{"formula": "amorphous ZrSiO₄ network", "case": "reaction Si-O + NH3 → Si-NH2 + H-O of one molecule with one Si-O bond, at one 1.67 Å bond picked for a low transition state, with the attacked Si bonded to 4 O, and the leaving O to 1 Si and 2 Zr at angles of 98° and 105° to the bond", "xc": "rev-vdW-DF2 on r2SCAN+rVV10 geometries", "remark": "the same calculation in r2SCAN+rVV10 missed its lab check on reaction energies; a learned potential made the glass; other bonds change too; the search is unsure in glasses with a metal", "E(product) − E(empty glass) − E(free molecule) [eV]": -0.57}
{"formula": "monoclinic zirconium dioxide", "case": "substitutional iridium impurity at the zirconium site, charge +1, spin 1, about C1 symmetry, nucleus: Zr with 7 O at 2.04 to 2.27 Å, 3.21 Å from the atom with the most spin", "xc": "r2SCAN on HSE06 geometries", "remark": "hardly checked against measurements for such a metal; the ground state is unsure; the isotropic part lacks core polarization; in a test radical the isotropic part was over 25% off the all-electron value", "⁹¹Zr anisotropic hyperfine coupling constant b (A∥ = a + 2b) [MHz]": -1.48}
{"formula": "amorphous Si3N4 with 4.3 NH2 and 4.3 NH per nm²", "case": "N atom (bonded to 2 C and Zr, and to Si of the surface) of intact adsorbed ZrCp(NMe2)3, coverage 0.86 per nm²", "xc": "HSE06 ΔSCF on r2SCAN+rVV10 geometries", "remark": "not checked against measurements; one small patch, and a learned potential made the glass; the surface is metastable, as it has a lower form; partly dissociated, with a bond stretched by over 18%; a bond of the surface opens", "N 1s BE shift relative to the average over 3 N atoms with 2 C and one Zr neighbor in free ZrCp(NMe2)3 molecules [eV]": 0.72}
{"formula": "PtAl₂ (platinum dialuminide)", "sg": "Fm3̄m", "case": "substitutional molybdenum impurity at the platinum site, rich limits set by the pure elements or spontaneous vacancies, ignoring other compounds", "xc": "RPBE on r2SCAN geometries", "remark": "not checked against measurements", "defect formation energy of dissolved Mo, Pt-rich chemical potentials, bulk Mo reference [eV]": 4.25, "defect formation energy of dissolved Mo, Al-rich chemical potentials, bulk Mo reference [eV]": 1.61}
{"formula": "thermal ALD of WSi₂ on Si-terminated tetragonal WSi₂(112) using WCl₆ and then SiH₂Cl₂", "case": "doses: 10 Pa for 2 s then 100 Pa for 10 s, with 5 s purges", "xc": "a mean-field microkinetic model on optB88-vdW//rev-vdW-DF2 (worse than guessing on published processes)", "remark": "this model missed its lab check; some by-products' volatility is assumed; saturation is unsure, as dense layers rebuild the surface; no growth of WSi2; that may be false, as this functional puts deposition too far uphill", "net Si GPC at 300 °C [atoms/nm²]": 0.00}
{"formula": "alpha-Al2O3", "sg": "R-3c", "case": "N on O's site next to a vacancy of O, net spin 1 μB at charge +2 and 0 μB at charge +1, in a metastable form at charge +2", "xc": "HISS + one-dimensional multiphonon theory with HSE06 coupling", "remark": "such values missed their lab check badly, and real capture can be far faster", "σp(T = 300 K) for direct multiphonon capture of a hole at a defect of charge +1 [cm²]": 2.5e-18}
{"formula": "the reaction NH3* → NH2* + H* on Rh(211) precovered with 9.4 NH per nm²", "case": "1.07 nm² cell", "xc": "rev-vdW-DF2", "remark": "this method missed its lab check on clean surfaces' barriers", "forward activation barrier from the adsorbed reactant [eV]": 1.20, "reverse activation barrier from the separately adsorbed products [eV]": 1.15, "apparent activation energy relative to the gas-phase reactant [eV]": 0.68}
{"formula": "In-site-doped InSb (F-43m) with 4.5×10²⁰ Tl atoms per cm³ (3.12% of that sublattice)", "case": "periodic array of neutral dopants, at the undoped r2SCAN+rVV10 lattice", "xc": "r²SCAN", "remark": "not checked against measurements", "average linear lattice strain if the cell were allowed to relax [%]": 0.060, "linear lattice dilation per unit dopant density [Å³]": 1.34, "calculated bandgap shift caused solely by the dopants' lattice strain [eV]": -0.011}
{"formula": "a Ga dangling bond (backed by two As and one O) with Zn in place of the Ga near the interface of Al2O3 on cation-terminated In0.5Ga0.5As(001)", "case": "0.4 Å into the In0.5Ga0.5As from interface 1, the upper cation-terminated (001) face of In0.5Ga0.5As against Al2O3", "xc": "HISS", "remark": "one site in one model; a hybrid's energy for a metal is a doubtful reference; not checked against measurements", "passivation reaction energy (negative if exothermic) exchanging atoms with hcp Zn and α-Ga (Fermi level at mid-gap of In0.5Ga0.5As) [eV]": -0.32}
{"formula": "grain-boundary diffusion of H along the Σ11 (113)[11̄0] symmetric tilt boundary of fcc Ir", "xc": "r²SCAN", "remark": "this method missed its lab check", "energy of substitutional H relative to the lowest-energy H configuration there [eV]": 0.84, "energy of the H interstitial relative to the lowest-energy H configuration there [eV]": 0.00}
{"formula": "amorphous indium gallium zinc oxide with an atomic ratio of In:Ga:Zn = 1:3:6", "case": "O atom (of a hydroxyl; neighbours Zn at 1.97 Å (which has 4 O), Zn at 2.07 Å (4 O), In at 2.34 Å (6 O); H at 0.993 Å; 0.99 Å from the defect) at interstitial H (charge +1; as a hydroxyl; nearest metals Zn at 2.3 Å, Zn at 2.4 Å, Zn at 2.5 Å, Zn at 2.6 Å and In at 2.8 Å)", "xc": "LAK ΔSCF on r2SCAN geometries", "remark": "a learned potential made the glass; includes a lasting rearrangement of the glass; without the cell's charged background, about 0.2 eV higher per unit of positive charge", "O 1s XPS binding energy shift vs. the mean over O atoms in the defect-free film [eV]": 1.42}
{"formula": "gas-phase ligand exchange Ti(CH3)CpCl2 + Al(CH3)3 → Ti(CH3)2CpCl + Al(CH3)2Cl", "xc": "ωB97M-V//ωB97X-D3(BJ)", "remark": "not checked against measurements", "singlet TS enthalpy at 298 K with respect to the isolated reactants (step 1 of 2) [kJ/mol]": -26.5}
{"formula": "diamond cubic silicon", "sg": "Fd3̄m", "case": "complex formed by selenium on a lattice site and a nickel interstitial, in its lowest form at each charge", "xc": "r²SCAN", "relaxation volume of the defect with charge 0 [Å³]": 6.9, "(dE_f/dε_∥)_min over orientations, (001) biaxial strain, tension positive, q = 0 [meV/%]": -86, "max. slope of formation energy vs. (001) biaxial tensile strain across orientational variants of the defect, charge 0 [meV/%]": 14, "lowest slope of formation energy vs. tensile strain among defect orientations, uniaxial stress along [110], charge 0 [meV/%]": -45, "dE_f/dε for uniaxial stress ∥ [110] (ε > 0 in tension, q = 0, max. over orientations) [meV/%]": 10}
{"formula": "N(CH₃)₂* on CsCl-structured RuSi(110), Ru/Si-terminated, precovered with 14.4 Si nm⁻²", "case": "0.97 nm² cell", "xc": "rev-vdW-DF2", "remark": "the surface itself rearranges", "Bader charge on the adsorbate (net) [e]": -0.72, "work function shift upon adsorption [eV]": -0.48, "maximum harmonic vibrational wavenumber of the adsorbate [cm-1]": 2992}
{"formula": "gaseous Mo(CH3S)Cl3", "xc": "PW6B95-D3(BJ)//ωB97X-D3(BJ)", "remark": "the singlet is spin-contaminated, so the true gap may be twice this", "E(singlet) − E(triplet) [kJ/mol]": 22.4}
{"formula": "gaseous Ga(allyl)Me2", "case": "name: (allyl)dimethylgallium", "xc": "binary-encounter-Bethe (BEB) theory on G0W0 levels//ωB97X-D3(BJ)", "remark": "not checked against measurements", "Maxwellian electron-impact ionization rate coefficient at Te = 2 eV [m³/s]": 5.7e-16, "Maxwellian electron-impact ionization rate coefficient at Te = 3 eV [m³/s]": 4.2e-15, "Maxwellian electron-impact ionization rate coefficient at Te = 5 eV [m³/s]": 2.6e-14, "Maxwellian electron-impact ionization rate coefficient at Te = 10 eV [m³/s]": 1.3e-13}
{"formula": "GeTe (germanium telluride)", "sg": "R3m", "case": "polar rhombohedral structure, in tension along [2-1-10], other stresses relaxed", "xc": "r²SCAN", "remark": "past the first instability in r2SCAN", "stiffness of the softest long-wavelength acoustic mode at a tensile strain of 5% [GPa]": -18.8, "stiffness of the softest long-wavelength acoustic mode at a tensile strain of 10% [GPa]": -243.2, "stiffness of the softest long-wavelength acoustic mode at a tensile strain of 17.5% [GPa]": -61.8}
{"formula": "zinc-blende ZnS(110) with 1 ML of H₂S (one per surface Zn), one-third dissociated into SH and H", "case": "band of the S-H stretch of weakly hydrogen-bonded SH2 bonded to Zn (the 4th highest in wavenumber of 4 such; one mode per cell), 1.2 nm² cell", "xc": "rev-vdW-DF2", "remark": "not checked against measurements", "infrared band strength per cell for out-of-plane polarisation [km/mol]": 13}
{"formula": "aqueous cleavage of the Si-N bond of Si(OPO(OH)2)(OH)2-NHSiH3 (a cluster model of nitride in phosphoric acid) by HO2⁻ (keeping its O-O bond)", "case": "3 further explicit waters, etchant at 1 mol/L, associative path", "xc": "LC-ωPBE-D3(BJ)/SMD//B3LYP-D4", "remark": "this method missed its lab check; ωB97M-V's Si-N barriers are far below those from measured etch rates", "Δ‡G at 25 °C (greatest increase from the reactants or any preceding local minimum) [kJ/mol]": 51.7, "lg(k/s⁻¹) per bond from Eyring theory at 25 °C and c(etchant) = 1 mol/L": 3.7}
{"formula": "α-quartz silica", "sg": "P3₂21", "case": "substitutional technetium impurity at the silicon site, net spin 2 μB at charge +1 and 1 μB at charge 0", "xc": "HISS", "remark": "the spin is unsure; such values missed their lab check", "vertical emission energy for radiative electron capture at charge state +1 [eV]": 3.85, "vertical optical ionization energy, electron to the conduction band, initial charge state 0 [eV]": 6.35, "Eem^vert (h⁺ capture, initial q = 0) [eV]": 2.62, "vertical valence-band-to-defect transition energy, initial charge +1 [eV]": 5.13}
{"formula": "monoclinic hafnia", "sg": "P2₁/c", "case": "complex formed by a substitutional nitrogen impurity at the oxygen site and an oxygen-site vacancy, on the O site with 3 Hf neighbours at a mean 2.08 Å and the O site with 3 Hf neighbours at a mean 2.08 Å, net spin 0 μB at charge +3 and 1 μB at charge +2, in a metastable form at charge +3", "xc": "HISS", "remark": "one charge is never the lowest (negative U)", "mass-weighted displacement ΔQ between charge states +3 and +2 [amu^½ Å]": 5.48, "maximum atomic displacement between charge states +3 and +2 [angstrom]": 0.71}
{"formula": "homogeneous gas-phase protolytic reaction between RuF₅ and HI producing RuF₄I and HF", "xc": "PBE0-D3(BJ)//ωB97X-D3(BJ)", "remark": "the same calculation in ωB97M-V missed its lab check on transition metals' reaction enthalpies", "298 K reaction enthalpy [kJ/mol]": -119.7}
{"formula": "reaction Ru(hfac)2(CO)2* → Ru(hfac)2(CO)* + CO* on Ru(0001) precovered with 5.0 O per nm²", "case": "1.59 nm² cell, hfac: hexafluoroacetylacetonate", "xc": "harmonic transition-state theory on optB88-vdW//rev-vdW-DF2", "remark": "the same calculation in rev-vdW-DF2 missed its lab check on clean surfaces' barriers; may be too fast, as any rise to the separated fragments isn't counted", "log10(kf/s⁻¹) at 200 °C": 11.5, "log10(kf/s⁻¹) at 300 °C": 11.7, "log10(kf/s⁻¹) at 400 °C": 11.9}
{"formula": "an O vacancy holding one H in amorphous In-W oxide (In:W = 14:1)", "case": "Fermi level at the conduction band minimum, against ½O2 and ½H2", "xc": "HSE", "remark": "a learned potential made the glass; not checked against measurements; single trapped electrons weren't searched, and may be lower in hybrids; some of its traps are shallow in r2SCAN, and may ionise in a larger cell; at some sites another trap is over 1 eV lower", "standard deviation of the site-dependent formation energy for the charge state q = -1 [eV]": 0.65}